DFT results

vertical WTe2/HfS2 heterostructure of monolayers
functional: r2SCAN+rVV10 with HSE06 band edges
remark: unreliable, as it has next to no gap
conduction band lineup (WTe2 measured from HfS2): 1.15 eV

vertical SnSe2/InSe heterostructure of monolayers
functional: r2SCAN+rVV10 with HSE06 band edges
conduction band lineup (SnSe2 measured from InSe): -0.952 eV

vertical ZrSSe/HfSe2 heterostructure of monolayers
functional: r2SCAN+rVV10 with HSE06 band edges
conduction band lineup (ZrSSe measured from HfSe2): -0.189 eV

vertical MoO3/ZrNCl heterostructure of monolayers
functional: r2SCAN+rVV10 with HSE06 band edges
remark: unreliable, as it has next to no gap
conduction band lineup (MoO3 measured from ZrNCl): -2.06 eV

MoTe2 on HfNCl
functional: r2SCAN+rVV10 with HSE06 band edges
conduction band lineup (MoTe2 measured from HfNCl): 0.442 eV

PtSeS on MoTe2
functional: r2SCAN+rVV10 with HSE06 band edges
conduction band lineup (PtSeS measured from MoTe2): -0.698 eV

vertical ZrS3/SiH heterostructure of monolayers
functional: r2SCAN+rVV10 with HSE06 band edges
conduction band lineup (ZrS3 measured from SiH): -1.99 eV

vertical MoTeS/PdS2 heterostructure of monolayers
functional: r2SCAN+rVV10 with HSE06 band edges
conduction band lineup (MoTeS measured from PdS2): -0.691 eV

vertical MoSi2N4/PtSe2 heterostructure of monolayers
functional: r2SCAN+rVV10 with HSE06 band edges
conduction band lineup (MoSi2N4 measured from PtSe2): 0.503 eV

vertical PdS2/MoSe2 heterostructure of monolayers
functional: r2SCAN+rVV10 with HSE06 band edges
conduction band lineup (PdS2 measured from MoSe2): -0.178 eV

vertical GaS/SnSe2 heterostructure of monolayers
functional: r2SCAN+rVV10 with HSE06 band edges
conduction band lineup (GaS measured from SnSe2): 1.52 eV

vertical PtSeS/PdS2 heterostructure of monolayers
functional: r2SCAN+rVV10 with HSE06 band edges
conduction band lineup (PtSeS measured from PdS2): -0.484 eV

vertical In2Se3-oct/SnSe2 heterostructure of monolayers
functional: r2SCAN+rVV10 with HSE06 band edges
conduction band lineup (In2Se3-oct measured from SnSe2): -0.323 eV

WSe2 on ZrSe2
functional: r2SCAN+rVV10 with HSE06 band edges
conduction band lineup (WSe2 measured from ZrSe2): 1.35 eV

vertical WTe2/MoTe2 heterostructure of monolayers
functional: r2SCAN+rVV10 with HSE06 band edges
conduction band lineup (WTe2 measured from MoTe2): 0.0901 eV

MoTe2 on phosphorene
functional: r2SCAN+rVV10 with HSE06 band edges
conduction band lineup (MoTe2 measured from phosphorene): 0.0474 eV

vertical Sb2Te3/PdSe2 heterostructure of monolayers
functional: r2SCAN+rVV10 with HSE06 band edges
conduction band lineup (Sb2Te3 measured from PdSe2): -0.825 eV

vertical MoTe2/PdS2 heterostructure of monolayers
functional: r2SCAN+rVV10 with HSE06 band edges
conduction band lineup (MoTe2 measured from PdS2): 0.233 eV

vertical ZrS2/ZrSeS heterostructure of monolayers
functional: r2SCAN+rVV10 with HSE06 band edges
conduction band lineup (ZrS2 measured from ZrSeS): -0.138 eV

vertical HfS2/ZrS2 heterostructure of monolayers
functional: r2SCAN+rVV10 with HSE06 band edges
conduction band lineup (HfS2 measured from ZrS2): 0.135 eV

vertical ZnPS3/MoS2 heterostructure of monolayers
functional: r2SCAN+rVV10 with HSE06 band edges
conduction band lineup (ZnPS3 measured from MoS2): 0.797 eV

TiNBr on TeO2
functional: r2SCAN+rVV10 with HSE06 band edges
conduction band lineup (TiNBr measured from TeO2): -2.40 eV

vertical PtTe2/PtSeTe heterostructure of monolayers
functional: r2SCAN+rVV10 with HSE06 band edges
conduction band lineup (PtTe2 measured from PtSeTe): -0.194 eV

TeO2 on HfNCl
functional: r2SCAN+rVV10 with HSE06 band edges
conduction band lineup (TeO2 measured from HfNCl): 1.16 eV